Calculations on the gas-phase dissociative electron attachment e⁻ + NbF4(NEtMe) → NbF4⁻ + NEtMe with B2GP-PLYP-D3(BJ)//ωB97X-D3(BJ) (remark: not checked against measurements) yield a 0 K thermochemical threshold energy of 1.65 eV.
With DFT-HSE06, we obtain for Ga_Hf near the a-HfO$_2$/a-InGaZn$_4$O$_7$ interface (site in the amorphous HfO$_2$ film, 6.0 Å off interface 2, CN = 6 (O)) (remark: one site in one model; a metastable level; a charge may be bound only by the small cell; this method missed its lab check; includes rebonding) an E − E$_V$ of amorphous InGaZn$_4$O$_7$ for the vertical 0 → -1 transition of 3.05 eV, a reorganization energy in the final charge state, q = 0 → -1 of 1.74 eV and a configuration-coordinate difference ΔQ between the 0 and -1 charge states of 7.4 amu^½ Å.
With harmonic transition-state theory on r2SCAN+rVV10//rev-vdW-DF2, we obtain for the bond-breaking step that turns adsorbed Al(CH$_3$)ClF into adsorbed Al(CH$_3$)F plus chlorine adatom on Al/Ru-terminated RuAl(110) (remark: the same calculation in rev-vdW-DF2 missed its lab check on barriers; the slab's lower magnetic state isn't used) a log10(k$_1$/s⁻¹), forward step, T = 200 °C of 11.4, a log10(k$_1$/s⁻¹), forward step, T = 300 °C of 11.6, a log10(k$_1$/s⁻¹), forward step, T = 400 °C of 11.8, a log10 of the reverse rate constant in s⁻¹ at 300 °C, per site at unit coverages of 10.9 and a log10 of the reactive uptake coefficient per gas-surface collision at T = 300 °C of 0.0.
Calculations on the aqueous conversion of [Sc(C2HO4)(H2O)5]²⁺ (distorted pentagonal bipyramidal, singlet, ligand bound by 2 carboxyl O, protonated at carboxyl O) to [Sc(C2HO4)(H2O)6]²⁺ (square antiprismatic, singlet, ligand bound by 2 carboxyl O, protonated at carboxyl O) (balanced by liquid water; ligand, in any protonation state: oxalate) with r2SCAN-D4/SMD//B3LYP-D4 with no outer waters (remark: not checked against measurements) yield a standard Gibbs free energy change at 25 °C of 7.8 kJ mol⁻¹.